Simulation summary

[PET-OMAD-S (machine-learned potential)] SrAg (P4/mmm) (remark: doubtful: the cell and its end members may not have kept one structure): mixing enthalpy (reference states: Sr and Ag, both in space group Fm-3m) = -219.9 meV atom⁻¹